Relaxed structures from a DFT study of the etch step *Ru + *F → RuF(g) (the Ru is an adatom, and takes F from the terrace) on RuAl(110) with 1.0 F per nm² on its terrace

They can include metastable forms and reference structures, such as a clean host or a free molecule. Learned potentials proposed many of the starting structures, and made any amorphous part.

A slab (32 Al, 1 F and 33 Ru atoms), relaxed in r2SCAN+rVV10 with the first 32 atoms held:
66
Lattice="11.9071 0 0 -5.9535 8.4196 0 0 0 20" pbc="T T F"
Al 1.488 0 6
Al 4.465 0 6
Al 7.442 0 6
Al 10.419 0 6
Ru 0 2.105 6
Ru 2.977 2.105 6
Ru 5.954 2.105 6
Ru 8.93 2.105 6
Al -1.488 4.21 6
Al 1.488 4.21 6
Al 4.465 4.21 6
Al 7.442 4.21 6
Ru -2.977 6.315 6
Ru 0 6.315 6
Ru 2.977 6.315 6
Ru 5.954 6.315 6
Ru 0 0 8.105
Ru 2.977 0 8.105
Ru 5.954 0 8.105
Ru 8.93 0 8.105
Al -1.488 2.105 8.105
Al 1.488 2.105 8.105
Al 4.465 2.105 8.105
Al 7.442 2.105 8.105
Ru -2.977 4.21 8.105
Ru 0 4.21 8.105
Ru 2.977 4.21 8.105
Ru 5.954 4.21 8.105
Al -4.465 6.315 8.105
Al -1.488 6.315 8.105
Al 1.488 6.315 8.105
Al 4.465 6.315 8.105
Al -1.542 4.219 10.11
Al 1.488 4.202 10.148
Al 4.518 4.219 10.111
Al 4.48 0.004 10.205
Al 7.442 0.018 10.169
Al 10.403 0.004 10.205
Ru 0.005 2.124 10.243
Ru 2.972 2.124 10.242
Ru 5.954 2.103 10.186
Ru 8.93 2.103 10.186
Al 7.442 4.219 10.213
Ru -2.977 6.328 10.19
Ru 5.954 6.328 10.19
Al -4.465 8.418 10.183
Ru 0.022 6.299 10.257
Ru 2.954 6.299 10.256
Ru 6.051 0.048 12.29
Ru 8.832 0.048 12.29
Al 4.497 1.986 12.287
Al 10.386 1.986 12.287
Al 7.442 2.232 12.26
Ru -0.119 4.148 12.275
Ru 3.095 4.148 12.276
Ru -2.884 4.213 12.296
Ru 5.863 4.214 12.296
Al 7.442 6.22 12.303
Al -1.469 6.357 12.294
Al 4.445 6.356 12.293
Ru -2.995 8.339 12.287
Ru 5.971 8.338 12.287
Al 1.488 1.944 12.353
Al 1.489 6.151 12.422
F 1.487 7.22 13.832
Ru 1.487 3.822 13.932

A slab (32 Al, 1 F and 33 Ru atoms), relaxed in r2SCAN+rVV10 with the first 32 atoms held:
66
Lattice="11.9071 0 0 -5.9535 8.4196 0 0 0 20" pbc="T T F"
Al 1.488 0 6
Al 4.465 0 6
Al 7.442 0 6
Al 10.419 0 6
Ru 0 2.105 6
Ru 2.977 2.105 6
Ru 5.954 2.105 6
Ru 8.93 2.105 6
Al -1.488 4.21 6
Al 1.488 4.21 6
Al 4.465 4.21 6
Al 7.442 4.21 6
Ru -2.977 6.315 6
Ru 0 6.315 6
Ru 2.977 6.315 6
Ru 5.954 6.315 6
Ru 0 0 8.105
Ru 2.977 0 8.105
Ru 5.954 0 8.105
Ru 8.93 0 8.105
Al -1.488 2.105 8.105
Al 1.488 2.105 8.105
Al 4.465 2.105 8.105
Al 7.442 2.105 8.105
Ru -2.977 4.21 8.105
Ru 0 4.21 8.105
Ru 2.977 4.21 8.105
Ru 5.954 4.21 8.105
Al -4.465 6.315 8.105
Al -1.488 6.315 8.105
Al 1.488 6.315 8.105
Al 4.465 6.315 8.105
Al -1.559 4.207 10.107
Al 1.48 4.198 10.131
Al 4.546 4.206 10.108
Al 1.498 0.001 10.192
Al 10.416 -0.001 10.198
Ru -0.003 2.125 10.23
Ru 5.953 2.08 10.21
Ru 8.922 2.09 10.188
Al 7.442 4.207 10.208
Ru -2.985 6.325 10.185
Ru 0.007 6.288 10.239
Ru 2.969 6.286 10.246
Ru 5.955 6.333 10.184
Al -1.503 8.409 10.19
Al 1.496 8.411 10.176
Ru 2.991 2.13 10.303
Ru -0.124 4.211 12.246
Ru 3.077 4.266 12.223
Ru 0.024 8.413 12.242
Ru 8.902 0.032 12.293
Al 10.404 2.048 12.297
Al 7.438 2.168 12.302
Ru -2.928 4.203 12.295
Ru 5.932 4.253 12.29
Al -4.429 6.296 12.281
Al -1.517 6.339 12.267
Al 4.486 6.392 12.3
Ru -5.927 8.405 12.289
Ru -2.961 8.388 12.312
Al 1.444 2.076 12.364
Al 4.52 2.161 12.408
Al 1.479 6.375 12.398
F 3.873 1.426 13.881
Ru 1.503 4.234 13.895

A slab (32 Al, 1 F and 33 Ru atoms, net moment 6.5 μB), relaxed in r2SCAN+rVV10 with the first 32 atoms held:
66
Lattice="11.9071 0 0 -5.9535 8.4196 0 0 0 20" pbc="T T F"
Al 1.488 0 6
Al 4.465 0 6
Al 7.442 0 6
Al 10.419 0 6
Ru 0 2.105 6
Ru 2.977 2.105 6
Ru 5.954 2.105 6
Ru 8.93 2.105 6
Al -1.488 4.21 6
Al 1.488 4.21 6
Al 4.465 4.21 6
Al 7.442 4.21 6
Ru -2.977 6.315 6
Ru 0 6.315 6
Ru 2.977 6.315 6
Ru 5.954 6.315 6
Ru 0 0 8.105
Ru 2.977 0 8.105
Ru 5.954 0 8.105
Ru 8.93 0 8.105
Al -1.488 2.105 8.105
Al 1.488 2.105 8.105
Al 4.465 2.105 8.105
Al 7.442 2.105 8.105
Ru -2.977 4.21 8.105
Ru 0 4.21 8.105
Ru 2.977 4.21 8.105
Ru 5.954 4.21 8.105
Al -4.465 6.315 8.105
Al -1.488 6.315 8.105
Al 1.488 6.315 8.105
Al 4.465 6.315 8.105
Al -1.547 4.206 10.112
Al 1.481 4.199 10.146
Al 4.532 4.208 10.115
Al 1.5 0.002 10.188
Al 10.417 0 10.192
Ru 0 2.12 10.229
Ru 5.951 2.082 10.216
Ru 8.923 2.09 10.19
Al 7.443 4.207 10.204
Ru -2.984 6.324 10.186
Ru 0.009 6.293 10.232
Ru 2.969 6.296 10.237
Ru 5.954 6.332 10.185
Al -1.499 8.41 10.194
Al 1.49 8.412 10.171
Ru 2.989 2.123 10.29
Ru 3.057 4.264 12.247
Ru 8.891 0.023 12.29
Al 10.405 2.038 12.294
Al 7.438 2.172 12.297
Ru -2.92 4.198 12.293
Ru -0.108 4.203 12.269
Ru 5.929 4.258 12.287
Al -4.429 6.284 12.282
Al -1.514 6.329 12.262
Al 4.479 6.386 12.298
Ru -5.925 8.392 12.288
Ru -2.974 8.377 12.321
Ru 0.03 8.402 12.267
Al 1.452 2.074 12.354
Al 4.51 2.178 12.388
Al 1.472 6.344 12.381
F 4.028 1.328 13.861
Ru 1.497 4.165 13.975

A slab (32 Al, 1 F and 33 Ru atoms), relaxed in r2SCAN+rVV10 with the first 32 atoms held:
66
Lattice="11.9071 0 0 -5.9535 8.4196 0 0 0 20" pbc="T T F"
Al 1.488 0 6
Al 4.465 0 6
Al 7.442 0 6
Al 10.419 0 6
Ru 0 2.105 6
Ru 2.977 2.105 6
Ru 5.954 2.105 6
Ru 8.93 2.105 6
Al -1.488 4.21 6
Al 1.488 4.21 6
Al 4.465 4.21 6
Al 7.442 4.21 6
Ru -2.977 6.315 6
Ru 0 6.315 6
Ru 2.977 6.315 6
Ru 5.954 6.315 6
Ru 0 0 8.105
Ru 2.977 0 8.105
Ru 5.954 0 8.105
Ru 8.93 0 8.105
Al -1.488 2.105 8.105
Al 1.488 2.105 8.105
Al 4.465 2.105 8.105
Al 7.442 2.105 8.105
Ru -2.977 4.21 8.105
Ru 0 4.21 8.105
Ru 2.977 4.21 8.105
Ru 5.954 4.21 8.105
Al -4.465 6.315 8.105
Al -1.488 6.315 8.105
Al 1.488 6.315 8.105
Al 4.465 6.315 8.105
Al -1.574 4.232 10.084
Al 1.504 4.214 10.133
Al 4.536 4.217 10.111
Al 1.492 0.018 10.169
Al 4.467 0.005 10.198
Al 7.435 0.006 10.158
Al 10.429 0.003 10.197
Ru 5.951 2.098 10.178
Ru 8.943 2.094 10.234
Al 7.45 4.217 10.228
Ru -2.986 6.337 10.192
Ru 0.007 6.291 10.238
Ru 2.975 6.295 10.243
Ru 5.961 6.329 10.19
Ru 2.978 2.135 10.253
Ru -0.011 2.152 10.301
Ru -0.141 4.204 12.189
Ru 6.018 0.02 12.289
Al 4.488 2.022 12.313
Al 7.414 2.174 12.252
Ru -2.845 4.236 12.298
Ru 3.106 4.194 12.252
Ru 5.89 4.196 12.31
Al 7.471 6.205 12.292
Al -1.497 6.412 12.276
Al 4.492 6.352 12.309
Ru -5.886 8.352 12.282
Ru -3.018 8.395 12.293
Ru 2.902 8.355 12.259
Al 10.405 1.915 12.441
Al 1.494 2.042 12.401
Al 1.465 6.296 12.372
F 9.777 2.643 13.914
Ru 1.45 4.172 13.87

A slab (32 Al, 1 F and 33 Ru atoms, net moment 5.5 μB), relaxed in r2SCAN+rVV10 with the first 32 atoms held:
66
Lattice="11.9071 0 0 -5.9535 8.4196 0 0 0 20" pbc="T T F"
Al 1.488 0 6
Al 4.465 0 6
Al 7.442 0 6
Al 10.419 0 6
Ru 0 2.105 6
Ru 2.977 2.105 6
Ru 5.954 2.105 6
Ru 8.93 2.105 6
Al -1.488 4.21 6
Al 1.488 4.21 6
Al 4.465 4.21 6
Al 7.442 4.21 6
Ru -2.977 6.315 6
Ru 0 6.315 6
Ru 2.977 6.315 6
Ru 5.954 6.315 6
Ru 0 0 8.105
Ru 2.977 0 8.105
Ru 5.954 0 8.105
Ru 8.93 0 8.105
Al -1.488 2.105 8.105
Al 1.488 2.105 8.105
Al 4.465 2.105 8.105
Al 7.442 2.105 8.105
Ru -2.977 4.21 8.105
Ru 0 4.21 8.105
Ru 2.977 4.21 8.105
Ru 5.954 4.21 8.105
Al -4.465 6.315 8.105
Al -1.488 6.315 8.105
Al 1.488 6.315 8.105
Al 4.465 6.315 8.105
Al -1.565 4.23 10.093
Al 1.502 4.213 10.145
Al 4.525 4.216 10.115
Al 1.49 0.016 10.171
Al 4.466 0.004 10.197
Al 7.434 0.006 10.158
Al 10.431 0.002 10.194
Ru 2.976 2.129 10.244
Ru 5.95 2.099 10.178
Ru 8.944 2.094 10.235
Al 7.451 4.216 10.226
Ru -2.984 6.335 10.192
Ru 0.008 6.296 10.231
Ru 2.975 6.299 10.238
Ru 5.959 6.326 10.189
Ru -0.01 2.146 10.29
Al 7.416 2.17 12.25
Ru -0.122 4.214 12.21
Ru 6.015 0.02 12.29
Al 4.486 2.023 12.305
Ru -2.843 4.238 12.298
Ru 3.093 4.194 12.271
Ru 5.882 4.194 12.304
Al 7.469 6.208 12.287
Al -1.496 6.41 12.273
Al 4.492 6.352 12.304
Ru -5.89 8.357 12.285
Ru -3.017 8.396 12.294
Ru 2.908 8.357 12.258
Al 10.405 1.922 12.432
Al 1.493 2.057 12.387
Al 1.467 6.292 12.364
F 9.799 2.654 13.912
Ru 1.455 4.178 13.942

A slab (32 Al, 1 F and 33 Ru atoms, net moment 5.9 μB), relaxed in r2SCAN+rVV10 with the first 32 atoms held:
66
Lattice="11.9071 0 0 -5.9535 8.4196 0 0 0 20" pbc="T T F"
Al 1.488 0 6
Al 4.465 0 6
Al 7.442 0 6
Al 10.419 0 6
Ru 0 2.105 6
Ru 2.977 2.105 6
Ru 5.954 2.105 6
Ru 8.93 2.105 6
Al -1.488 4.21 6
Al 1.488 4.21 6
Al 4.465 4.21 6
Al 7.442 4.21 6
Ru -2.977 6.315 6
Ru 0 6.315 6
Ru 2.977 6.315 6
Ru 5.954 6.315 6
Ru 0 0 8.105
Ru 2.977 0 8.105
Ru 5.954 0 8.105
Ru 8.93 0 8.105
Al -1.488 2.105 8.105
Al 1.488 2.105 8.105
Al 4.465 2.105 8.105
Al 7.442 2.105 8.105
Ru -2.977 4.21 8.105
Ru 0 4.21 8.105
Ru 2.977 4.21 8.105
Ru 5.954 4.21 8.105
Al -4.465 6.315 8.105
Al -1.488 6.315 8.105
Al 1.488 6.315 8.105
Al 4.465 6.315 8.105
Al -1.536 4.22 10.111
Al 4.513 4.22 10.11
Al 1.489 0.002 10.181
Al 4.479 0.005 10.202
Al 7.442 0.019 10.171
Al 10.404 0.005 10.202
Ru 0.005 2.122 10.237
Ru 2.972 2.122 10.236
Ru 5.953 2.104 10.188
Ru 8.931 2.104 10.187
Al 1.488 4.204 10.16
Al 7.442 4.219 10.211
Ru -2.977 6.33 10.191
Ru 5.954 6.33 10.191
Ru 0.022 6.303 10.257
Ru 2.954 6.302 10.257
Ru 6.041 0.054 12.294
Ru 8.843 0.055 12.293
Al 1.489 1.983 12.345
Al 4.494 1.992 12.284
Al 10.39 1.993 12.284
Al 7.442 2.235 12.26
Ru -2.88 4.217 12.292
Ru -0.122 4.155 12.288
Ru 3.1 4.155 12.286
Ru 5.856 4.217 12.293
Al 7.441 6.223 12.301
Al -1.474 6.365 12.291
Al 4.451 6.366 12.29
Ru -3.001 8.35 12.29
Ru 5.977 8.351 12.291
Al 1.489 6.157 12.421
F 1.489 7.249 13.821
Ru 1.49 3.876 13.985

A slab (32 Al and 32 Ru atoms), relaxed in r2SCAN+rVV10 with the first 32 atoms held:
64
Lattice="11.9071 0 0 -5.9535 8.4196 0 0 0 20" pbc="T T F"
Al 1.488 0 6
Al 4.465 0 6
Al 7.442 0 6
Al 10.419 0 6
Ru 0 2.105 6
Ru 2.977 2.105 6
Ru 5.954 2.105 6
Ru 8.93 2.105 6
Al -1.488 4.21 6
Al 1.488 4.21 6
Al 4.465 4.21 6
Al 7.442 4.21 6
Ru -2.977 6.315 6
Ru 0 6.315 6
Ru 2.977 6.315 6
Ru 5.954 6.315 6
Ru 0 0 8.105
Ru 2.977 0 8.105
Ru 5.954 0 8.105
Ru 8.93 0 8.105
Al -1.488 2.105 8.105
Al 1.488 2.105 8.105
Al 4.465 2.105 8.105
Al 7.442 2.105 8.105
Ru -2.977 4.21 8.105
Ru 0 4.21 8.105
Ru 2.977 4.21 8.105
Ru 5.954 4.21 8.105
Al -4.465 6.315 8.105
Al -1.488 6.315 8.105
Al 1.488 6.315 8.105
Al 4.465 6.315 8.105
Al 1.488 0 10.191
Al 4.465 0 10.191
Al 7.442 0 10.19
Al 10.419 0 10.191
Ru 0 2.105 10.193
Ru 2.977 2.105 10.194
Ru 5.953 2.105 10.194
Ru 8.93 2.105 10.194
Al -1.489 4.21 10.191
Al 1.488 4.21 10.189
Al 4.466 4.21 10.19
Al 7.442 4.21 10.192
Ru -2.977 6.315 10.194
Ru 0 6.315 10.194
Ru 2.977 6.315 10.194
Ru 5.953 6.315 10.194
Ru 5.954 0.001 12.293
Ru 8.93 0.001 12.293
Al -1.487 2.105 12.282
Al 1.489 2.101 12.282
Al 4.464 2.104 12.282
Al 7.442 2.108 12.283
Ru -2.975 4.21 12.293
Ru 0.003 4.21 12.292
Ru 2.974 4.21 12.291
Ru 5.951 4.21 12.293
Al -1.487 6.315 12.282
Al 1.489 6.317 12.281
Al 4.464 6.315 12.282
Al 7.442 6.312 12.283
Ru -5.954 8.418 12.293
Ru -2.977 8.418 12.293

A slab (32 Al, 1 F and 33 Ru atoms, net moment 3.7 μB), relaxed in r2SCAN+rVV10 with the first 32 atoms held:
66
Lattice="11.9071 0 0 -5.9535 8.4196 0 0 0 20" pbc="T T F"
Al 1.488 0 6
Al 4.465 0 6
Al 7.442 0 6
Al 10.419 0 6
Ru 0 2.105 6
Ru 2.977 2.105 6
Ru 5.954 2.105 6
Ru 8.93 2.105 6
Al -1.488 4.21 6
Al 1.488 4.21 6
Al 4.465 4.21 6
Al 7.442 4.21 6
Ru -2.977 6.315 6
Ru 0 6.315 6
Ru 2.977 6.315 6
Ru 5.954 6.315 6
Ru 0 0 8.105
Ru 2.977 0 8.105
Ru 5.954 0 8.105
Ru 8.93 0 8.105
Al -1.488 2.105 8.105
Al 1.488 2.105 8.105
Al 4.465 2.105 8.105
Al 7.442 2.105 8.105
Ru -2.977 4.21 8.105
Ru 0 4.21 8.105
Ru 2.977 4.21 8.105
Ru 5.954 4.21 8.105
Al -4.465 6.315 8.105
Al -1.488 6.315 8.105
Al 1.488 6.315 8.105
Al 4.465 6.315 8.105
Al -1.552 4.21 10.122
Al 4.529 4.21 10.122
Al 1.488 0.005 10.183
Al 4.465 0 10.193
Al 10.419 0 10.193
Ru 0.005 2.127 10.24
Ru 2.972 2.127 10.24
Ru 5.958 2.092 10.189
Ru 8.926 2.092 10.188
Al 1.488 4.21 10.154
Al 7.442 4.21 10.215
Ru -2.981 6.327 10.189
Ru 0.005 6.293 10.24
Ru 2.972 6.293 10.24
Ru 5.958 6.327 10.188
Al 1.488 8.414 10.183
Ru 5.976 0.019 12.289
Ru 8.909 0.019 12.289
Al 4.482 2.064 12.299
Al 7.442 2.149 12.292
Al 10.402 2.064 12.298
Ru -2.94 4.21 12.301
Ru -0.082 4.21 12.259
Ru 3.058 4.21 12.259
Ru 5.917 4.21 12.301
Al 7.442 6.271 12.291
Al -1.505 6.356 12.298
Al 4.482 6.356 12.298
Ru -5.932 8.401 12.289
Ru -2.999 8.401 12.289
Al 1.488 2.072 12.387
Al 1.488 6.347 12.387
Ru 1.49 4.209 13.984
F 1.486 4.21 15.856

A slab (32 Al, 1 F and 33 Ru atoms, net moment 3.5 μB), relaxed in r2SCAN+rVV10 with the first 32 atoms held:
66
Lattice="11.9071 0 0 -5.9535 8.4196 0 0 0 20" pbc="T T F"
Al 1.488 0 6
Al 4.465 0 6
Al 7.442 0 6
Al 10.419 0 6
Ru 0 2.105 6
Ru 2.977 2.105 6
Ru 5.954 2.105 6
Ru 8.93 2.105 6
Al -1.488 4.21 6
Al 1.488 4.21 6
Al 4.465 4.21 6
Al 7.442 4.21 6
Ru -2.977 6.315 6
Ru 0 6.315 6
Ru 2.977 6.315 6
Ru 5.954 6.315 6
Ru 0 0 8.105
Ru 2.977 0 8.105
Ru 5.954 0 8.105
Ru 8.93 0 8.105
Al -1.488 2.105 8.105
Al 1.488 2.105 8.105
Al 4.465 2.105 8.105
Al 7.442 2.105 8.105
Ru -2.977 4.21 8.105
Ru 0 4.21 8.105
Ru 2.977 4.21 8.105
Ru 5.954 4.21 8.105
Al -4.465 6.315 8.105
Al -1.488 6.315 8.105
Al 1.488 6.315 8.105
Al 4.465 6.315 8.105
Al -1.535 4.202 10.113
Al 4.512 4.202 10.112
Al 7.442 0 10.181
Ru 5.953 2.091 10.191
Ru 8.93 2.091 10.191
Al 1.488 4.219 10.162
Al 7.442 4.201 10.212
Ru -2.977 6.316 10.187
Ru 0.005 6.3 10.234
Ru 2.971 6.3 10.234
Ru 5.954 6.316 10.187
Al -4.465 8.402 10.172
Al -1.504 8.416 10.203
Al 4.48 8.416 10.203
Ru 0.023 2.119 10.256
Ru 2.954 2.119 10.256
Ru 5.979 0.068 12.293
Ru 8.904 0.068 12.293
Al 4.451 2.052 12.289
Al 10.433 2.052 12.289
Al 7.442 2.198 12.301
Ru -2.878 4.203 12.293
Ru 5.855 4.203 12.293
Ru -0.122 4.262 12.29
Ru 3.099 4.262 12.289
Al 7.442 6.184 12.26
Al -1.517 6.426 12.28
Al 1.488 6.432 12.341
Al 4.494 6.426 12.28
Ru -5.867 8.365 12.297
Ru -3.063 8.365 12.296
Al 1.489 2.262 12.423
F 1.488 1.171 13.824
Ru 1.489 4.543 13.994

A slab (32 Al, 1 F and 33 Ru atoms, net moment 6.3 μB), relaxed in r2SCAN+rVV10 with the first 32 atoms held:
66
Lattice="11.9071 0 0 -5.9535 8.4196 0 0 0 20" pbc="T T F"
Al 1.488 0 6
Al 4.465 0 6
Al 7.442 0 6
Al 10.419 0 6
Ru 0 2.105 6
Ru 2.977 2.105 6
Ru 5.954 2.105 6
Ru 8.93 2.105 6
Al -1.488 4.21 6
Al 1.488 4.21 6
Al 4.465 4.21 6
Al 7.442 4.21 6
Ru -2.977 6.315 6
Ru 0 6.315 6
Ru 2.977 6.315 6
Ru 5.954 6.315 6
Ru 0 0 8.105
Ru 2.977 0 8.105
Ru 5.954 0 8.105
Ru 8.93 0 8.105
Al -1.488 2.105 8.105
Al 1.488 2.105 8.105
Al 4.465 2.105 8.105
Al 7.442 2.105 8.105
Ru -2.977 4.21 8.105
Ru 0 4.21 8.105
Ru 2.977 4.21 8.105
Ru 5.954 4.21 8.105
Al -4.465 6.315 8.105
Al -1.488 6.315 8.105
Al 1.488 6.315 8.105
Al 4.465 6.315 8.105
Al 1.494 0.008 10.183
Al 4.46 0.008 10.182
Ru 0 2.105 10.196
Ru 2.977 2.112 10.203
Ru 5.954 2.105 10.196
Ru 8.93 2.098 10.203
Al -1.493 4.201 10.182
Al 1.489 4.214 10.204
Al 4.465 4.214 10.204
Al 7.447 4.201 10.182
Ru -2.977 6.314 10.177
Ru -0.03 6.315 10.167
Ru 5.984 6.315 10.167
Al 1.489 8.414 10.204
Al 4.465 8.414 10.204
Ru 2.977 6.314 10.253
Ru 2.977 0.017 12.291
Ru 0.06 0.053 12.293
Ru 5.892 0.053 12.293
Al 7.48 2.045 12.287
Al 10.38 2.047 12.286
Al 1.526 2.163 12.287
Al 4.428 2.163 12.287
Ru -0.061 4.155 12.293
Ru 6.015 4.156 12.293
Ru 8.93 4.192 12.29
Al -4.428 6.315 12.267
Al -1.526 6.314 12.267
Al 1.247 6.313 12.252
Al 4.706 6.313 12.252
Ru 2.977 4.376 12.403
Ru 2.977 8.253 12.403
Ru 2.977 6.318 13.954
F 2.977 6.327 15.817
